CaMgAg₄ (space group C2/m); r2SCAN; abs. cross section per particle volume (small sphere in water, 400–700 nm): 30 μm²/μm³; abs. cross section per particle volume (small sphere in water, 700–1350 nm): 2.6 μm²/μm³